crystal & symmetry & measured & theory & remark & result \\
\hline
MoFe$_2$ScN & P4/mmm, #123 & - & HSE06 & - & mean density of states in a window of roughly ±0.4 eV centred on E$_F$ 0.403 states/eV per atom; max. atomic spin moment m$_s$ 2.770 Bohr magnetons \\
Ti$_6$HfNb$_2$In$_3$ & Cmmm, #65 & - & LDA & - & mean density of states in a window of roughly ±0.4 eV centred on E$_F$ 1.194 states/eV per atom \\
Co3InC & Pm-3m & - & r2SCAN & doubtful: a missing or small moment may come from starting with too little spin, or none & mean density of states in a window of roughly ±0.4 eV centred on E$_F$ 0.807 states/eV per atom; highest zone-center phonon frequency of the computed cell 700.0 1/cm \\
Zr$_4$AgGa & I422, #97 & - & SG4 & - & mean density of states in a window of roughly ±0.4 eV centred on E$_F$ 1.139 states/eV per atom \\
Mg$_3$Sn$_3$S$_2$Se$_4$ & P-3m1, #164 & - & WC & - & mean density of states in a window of roughly ±0.4 eV centred on E$_F$ 0.113 states/eV per atom \\
SbN$_2$Se$_2$ & C2/m, #12 & - & r2SCAN+D3(BJ) & - & mean density of states in a window of roughly ±0.4 eV centred on E$_F$ 0.316 states/eV per atom \\
NbCo & P4/mmm, #123 & - & BEEF-vdW & - & mean density of states in a window of roughly ±0.4 eV centred on E$_F$ 1.195 states/eV per atom; highest zone-center phonon frequency of the computed cell 268.3 1/cm \\
Y3InN & Pm-3m & - & HSEsol & - & mean density of states in a window of roughly ±0.4 eV centred on E$_F$ 0.326 states/eV per atom \\
Ti8Mo2NiPt & I4/mmm & - & AM05 & - & mean density of states in a window of roughly ±0.4 eV centred on E$_F$ 1.284 states/eV per atom \\
W3SnS7Se & P3m1 & - & rVV10 & - & mean density of states in a window of roughly ±0.4 eV centred on E$_F$ 0.083 states/eV per atom; Voigt–Reuss–Hill shear modulus 21.85 GPa; aggregate Young's modulus Y (VRH) 57.82 GPa; elastic stiffness c11 189.2 GPa; elastic stiffness c12 53.76 GPa; elastic stiffness c13 12.72 GPa \\
Zr$_4$PtCu & P4/mmm, #123 & - & LDA (VWN) & - & mean density of states in a window of roughly ±0.4 eV centred on E$_F$ 0.722 states/eV per atom \\
Hf3SeS2 & Cmcm & - & WC & - & mean density of states in a window of roughly ±0.4 eV centred on E$_F$ 0.327 states/eV per atom \\
Zr$_3$Ti$_3$MnCo$_2$Pd$_3$ & Cmm2, #35 & - & HSE06 & - & mean density of states in a window of roughly ±0.4 eV centred on E$_F$ 0.470 states/eV per atom; excess enthalpy over a mechanical mixture of P4mm ZrTiCoPd and P4mm ZrTiMnPd -9.808 meV/atom \\
ZrNb2ReS8 & P3m1 & - & r2SCAN & - & mean density of states in a window of roughly ±0.4 eV centred on E$_F$ 0.431 states/eV per atom; near-E$_F$ spin polarization -19.54 %; max. atomic spin moment m$_s$ 0.478 Bohr magnetons \\
NbNiPt & C2/c, #15 & - & optB88-vdW & - & mean density of states in a window of roughly ±0.4 eV centred on E$_F$ 0.683 states/eV per atom \\
HfZr2TiN2 & Amm2 & - & AM05 & - & mean density of states in a window of roughly ±0.4 eV centred on E$_F$ 0.523 states/eV per atom \\
La3Bi6Sb2As & C2/m & - & HSE06 & - & mean density of states in a window of roughly ±0.4 eV centred on E$_F$ 0.460 states/eV per atom; highest zone-center phonon frequency of the computed cell 147.4 1/cm \\
Pd$_9$AlIn$_2$ & Immm, #71 & - & AM05 & - & mean density of states in a window of roughly ±0.4 eV centred on E$_F$ 0.550 states/eV per atom \\
Ce4Mn4SiGe3 & I4mm & - & HSE06 & - & mean density of states in a window of roughly ±0.4 eV centred on E$_F$ 0.726 states/eV per atom \\
SrEuAu$_2$P$_2$ & Imm2, #44 & - & SOGGA & - & mean density of states in a window of roughly ±0.4 eV centred on E$_F$ 1.341 states/eV per atom; near-E$_F$ spin polarization 87.34 %; max. atomic spin moment m$_s$ 6.546 Bohr magnetons \\
Pd4AlGa3 & Im-3m & - & r2SCAN+rVV10 & - & mean density of states in a window of roughly ±0.4 eV centred on E$_F$ 0.324 states/eV per atom \\
ordered Ti$_{0.75}$Hf$_{0.25}$Al$_2$ & P3m1, #156 & - & AM05 & - & mean density of states in a window of roughly ±0.4 eV centred on E$_F$ 0.473 states/eV per atom \\
L12 Pt$_3$Fe & Pm-3m, #221 & ordered moment 3.3 μB (Cu3Au type, for Fe, atomically ordered, neutron diffraction) & LDA & - & mean density of states in a window of roughly ±0.4 eV centred on E$_F$ 1.185 states/eV per atom; near-E$_F$ spin polarization -39.04 %; max. atomic spin moment m$_s$ 3.097 Bohr magnetons \\
ScPtNiIn & I-4m2, #119 & - & LDA & - & mean density of states in a window of roughly ±0.4 eV centred on E$_F$ 0.592 states/eV per atom \\